Computed values

## Li₂HgBi [F-43m, #216], fixed Li₂AuBi cell
WC results
N(E) within ~0.2 eV of EF: 0.537 states/eV per atom
average Fermi velocity: 5.525 10⁵ m/s

## Au₃Ag₃Sn₂ [Amm2, #38], -2.4% (001) biaxial strain
PBE results
remark: doubtful
N(E) within ~0.2 eV of EF: 0.306 states/eV per atom
energy relative to the unstrained structure: 6.302 meV/atom

## delafossite AgAlO₂ [R-3m, #166]
PBE+D3(BJ) results
computed direct band gap: 1.729 eV

## LiCuZr₄S₈ [F-43m, #216]
SevenNet-l3i5 (machine-learned potential) results
K0: 74 GPa

## theta-Al₂O₃, uniaxial [001] strain of -2.4%
PBEsol results
longest Al–X distance (X = first-shell neighbor): 1.991 angstrom
⟨ε⊥⟩: 0.737 %

## HfW₂VSi₄ [Pm, #6]
PBEsol results
computed band-gap energy: 0.0 eV

## Hf₅CN₄ [R-3m, #166], -1.2% (0001) biaxial strain
PBEsol results
cell volume per atom: 11 A^3/atom

## WSiC₂ [P6₃mc, #186], uniaxial [0001] strain of -3%
PBEsol results
computed band-gap energy: 0.0 eV

## CoSb [P6₃/mmc, #194], fixed CoAs cell
r2SCAN results
N(E) within ~0.2 eV of EF: 0.430 states/eV per atom
average Fermi velocity: 6.958 10⁵ m/s
highest spin moment of any atom: 0.000 μB

## Ti3Mn [Pm-3m]
r2SCAN results
remark: doubtful
N(E) within ~0.2 eV of EF: 0.958 states/eV per atom
average Fermi velocity: 2.823 10⁵ m/s
spin polarization around the Fermi energy: -22.09 %
highest spin moment of any atom: 3.747 μB

## CuInI₄ [R-3m, #166]
PBE+D3(BJ) results
computed band-gap energy: 0.0 eV

## ordered CsAl₀.₅Ga₀.₅S₂ [C2, #5], +1.2% (001) biaxial strain
GW (G0W0@PBEsol) results
computed band-gap energy: 4.9 eV